harmonic phonons in HSE06 (as a correction to r2SCAN's) predicts that Mg2CdAs2 (I41/acd) has a wavenumber of the lowest-lying q = 0 optical phonon at the HSE06 level (negative for an unstable mode) of 46 cm^-1, a maximum HSE06 phonon frequency at Γ (no NAC) of 335 cm^-1, a largest imaginary phonon frequency (HSE06, given as negative, 0 if none) of 0 cm^-1, a HSE06 maximum phonon frequency ω_max of 335 cm^-1, a mean phonon wavenumber at the HSE06 level of 167 cm^-1 and an upper-to-lower edge frequency ratio of the lowest phonon band gap (HSE06, 1 if no gap) of 1.06.
harmonic phonons in HSE06 (as a correction to r2SCAN's) predicts that Be2SiO4 (I-42d) has a wavenumber of the lowest-lying q = 0 optical phonon at the HSE06 level (negative for an unstable mode) of 303 cm^-1, a maximum HSE06 phonon frequency at Γ (no NAC) of 957 cm^-1, a HSE06 frequency of the lowest cell-doubling zone-boundary mode (imaginary modes shown as negative) of 176 cm^-1, a largest imaginary phonon frequency (HSE06, given as negative, 0 if none) of 0 cm^-1, a highest phonon frequency calculated with HSE06 of 1107 cm^-1 and a mean phonon wavenumber at the HSE06 level of 595 cm^-1.
harmonic phonons in HSE06 (as a correction to r2SCAN's) predicts that Ba2SrAu2Al2O5 (I212121) has a wavenumber of the lowest-lying q = 0 optical phonon at the HSE06 level (negative for an unstable mode) of 31 cm^-1, a maximum HSE06 phonon frequency at Γ (no NAC) of 823 cm^-1, a HSE06 frequency of the lowest cell-doubling zone-boundary mode (imaginary modes shown as negative) of 15 cm^-1, a largest imaginary phonon frequency (HSE06, given as negative, 0 if none) of 0 cm^-1, a HSE06 maximum phonon frequency ω_max of 834 cm^-1 and a mean phonon wavenumber at the HSE06 level of 284 cm^-1.
harmonic phonons in HSE06 (as a correction to r2SCAN's) gives GaVO4 (C2221) (element: V) (remark: relaxed again to a volume 12% larger than its try's) a wavenumber of the lowest-lying q = 0 optical phonon at the HSE06 level (negative for an unstable mode) of -21 cm^-1, a maximum HSE06 phonon frequency at Γ (no NAC) of 1062 cm^-1, a HSE06 frequency of the lowest cell-doubling zone-boundary mode (imaginary modes shown as negative) of 8 cm^-1, a largest imaginary phonon frequency (HSE06, given as negative, 0 if none) of -21 cm^-1 and a HSE06 maximum phonon frequency ω_max of 1068 cm^-1.
harmonic phonons in HSE06 (as a correction to r2SCAN's) gives TlPbZrTaO6 (Aem2) (element: Zr) a wavenumber of the lowest-lying q = 0 optical phonon at the HSE06 level (negative for an unstable mode) of 19 cm^-1, a maximum HSE06 phonon frequency at Γ (no NAC) of 857 cm^-1, a HSE06 frequency of the lowest cell-doubling zone-boundary mode (imaginary modes shown as negative) of 20 cm^-1, a largest imaginary phonon frequency (HSE06, given as negative, 0 if none) of 0 cm^-1, a HSE06 maximum phonon frequency ω_max of 857 cm^-1 and a mean phonon wavenumber at the HSE06 level of 280 cm^-1.